Simulation summary

wurtzite GaN with 33.3% In on the cation sublattice (film orientation (0001), +3% biaxial strain, Ga₃₂In₁₆N₄₈ simulation cell, one quasi-random structure) was studied in r2SCAN+rVV10 (remark: not checked against measurements), where its static permittivity perpendicular to c (at fixed strain) equals 11.84 and its static permittivity along c (at fixed strain) equals 12.51.

Within HSE, strontium- and germanium-codoped wurtzite AlN, with 12.5% and 12.5% of cation sites occupied, respectively (fully relaxed, single Al₃₆Sr₆Ge₆N₄₈ SQS) is found to have a static permittivity perpendicular to c (at fixed strain) of 9.25 and a static permittivity along c (at fixed strain) of 10.36.

wurtzite AlN with 33.3% La on the cation sublattice (film orientation (0001), -3% biaxial strain, Al₃₂La₁₆N₄₈ simulation cell, one quasi-random structure) was studied in DFT-LDA (remark: not checked against measurements), where its static permittivity perpendicular to c (at fixed strain) equals 16.43 and its static permittivity along c (at fixed strain) equals 18.63.

Within HSE, magnesium- and molybdenum-codoped wurtzite GaN, with 12.5% and 4.17% of cation sites occupied, respectively (fully relaxed, single Ga₄₀Mg₆Mo₂N₄₈ SQS) (remark: not checked against measurements) is found to have a static permittivity perpendicular to c (at fixed strain) of 10.44 and a static permittivity along c (at fixed strain) of 12.42.

Within r2SCAN+rVV10, gallium-doped wurtzite Zn₀.₆₇Mg₀.₃₃O (12.5% of the cation sites) with 6.25% compensating cation vacancies (fully relaxed, single Zn₂₃Mg₁₆Ga₆O₄₈ SQS) (remark: not checked against measurements) is found to have a static permittivity perpendicular to c (at fixed strain) of 7.17 and a static permittivity along c (at fixed strain) of 9.97.

Within r²SCAN, wurtzite AlN with Ge on 6.25% of the cation sites and compensating vacancies on 2.08% of the cation sites (stress-free, one quasi-random Al44Ge3N48 cell) is found to have a static permittivity perpendicular to c (at fixed strain) of 7.95 and a static permittivity along c (at fixed strain) of 9.95.

calcium- and silicon-codoped wurtzite AlN, with 8.33% and 8.33% of cation sites occupied, respectively (film orientation (0001), -1% biaxial strain, Al₄₀Ca₄Si₄N₄₈ simulation cell, one quasi-random structure) was studied in GGA-PBEsol (remark: not checked against measurements), where its static permittivity perpendicular to c (at fixed strain) equals 8.76 and its static permittivity along c (at fixed strain) equals 10.47.

wurtzite AlN with Zn on 8.33% of the cation sites and Ti on 8.33% of the cation sites ((0001) film at 0% biaxial strain, one quasi-random Al40Zn4Ti4N48 cell) was studied in DFT-LDA (remark: not checked against measurements), where its static permittivity perpendicular to c (at fixed strain) equals 9.12 and its static permittivity along c (at fixed strain) equals 12.01.

Within HSE, wurtzite Al₀.₆₇Sc₀.₃₃N with 4.17% Lu on the cation sublattice (fully relaxed, single Al₃₀Sc₁₆Lu₂N₄₈ SQS) is found to have a static permittivity perpendicular to c (at fixed strain) of 9.41 and a static permittivity along c (at fixed strain) of 13.25.

Within HSE, wurtzite AlN with Zn on 12.5% of the cation sites and Sn on 12.5% of the cation sites (stress-free, one quasi-random Al36Zn6Sn6N48 cell) is found to have a static permittivity perpendicular to c (at fixed strain) of 8.74 and a static permittivity along c (at fixed strain) of 10.38.

Within DFT-LDA, ZnO (wurtzite), Mg content 25% of all cation sites, adjacent basal planes filled in turn by Mg (Zn₃₆Mg₁₂O₄₈ supercell, zero stress) (remark: not checked against measurements) is found to have a static permittivity perpendicular to c (at fixed strain) of 8.19 and a static permittivity along c (at fixed strain) of 8.65.

Within r²SCAN, wurtzite Ga0.75Sc0.25N with B on 8.33% of the cation sites (stress-free, one quasi-random Ga32Sc12B4N48 cell) (remark: not checked against measurements) is found to have a static permittivity perpendicular to c (at fixed strain) of 11.12 and a static permittivity along c (at fixed strain) of 12.76.

wurtzite GaN with 33.3% Sc on the cation sublattice (film orientation (0001), -2% biaxial strain, Ga₃₂Sc₁₆N₄₈ simulation cell, one quasi-random structure) was studied in r²SCAN (remark: not checked against measurements), where its static permittivity perpendicular to c (at fixed strain) equals 10.38 and its static permittivity along c (at fixed strain) equals 12.15.

wurtzite GaN with 16.7% Yb on the cation sublattice (fully relaxed, single Ga₄₀Yb₈N₄₈ SQS) was studied in r²SCAN (remark: not checked against measurements), where its static permittivity perpendicular to c (at fixed strain) equals 10.22 and its static permittivity along c (at fixed strain) equals 11.96.

wurtzite GaN with Mg on 12.5% of the cation sites and Ge on 12.5% of the cation sites (stress-free, one quasi-random Ga36Mg6Ge6N48 cell) was studied in GGA-PBEsol (remark: not checked against measurements), where its static permittivity perpendicular to c (at fixed strain) equals 10.31 and its static permittivity along c (at fixed strain) equals 11.41.

wurtzite AlN with Gd on 16.7% of the cation sites ((0001) film at -2% biaxial strain, one quasi-random Al40Gd8N48 cell) was studied in r2SCAN+rVV10 (remark: not checked against measurements), where its static permittivity perpendicular to c (at fixed strain) equals 9.23 and its static permittivity along c (at fixed strain) equals 10.95.